Calculated properties

With HSE06-D3(BJ)//r2SCAN+rVV10, we obtain for the etch step (*O)3SiF + HF(g) → (*O)2SiF2 + *OH (HF breaking the Si-O back bond, with a neighbouring group of the surface as the proton's relay) on amorphous SiO2 surface with 1.4 free OH/nm² (Si site, starting coordination 1 F (1.58 Å) + 3 O (1.63, 1.63, 1.65 Å), rupture of the 1.63 Å bond, lateral cell area 1.45 nm²) (remark: r2SCAN+rVV10 missed its lab check on barriers; one patch of a glass that a learned potential made; one site of one small amorphous model; other bonds change too; the surface is metastable, as it has a lower form) a ΔE‡ relative to the adsorbed reactants of 1.76 eV, a ΔE‡ measured from the separated reactants of 1.18 eV and a backward barrier of 2.42 eV.